| Crystal | System | Method | Remark | ⁶⁷Zn quadrupolar coupling constant C_Q [MHz] |
|---|---|---|---|---|
| amorphous phase of InGaZnO4 (3 K/ps quench) | Zn atom (bonded to 4 O at 1.88 to 2.06 Å), defect-free, melt-quenched sample 7 | r2SCAN with semicore states | such values missed their lab check; a learned potential made the glass | 25.4 |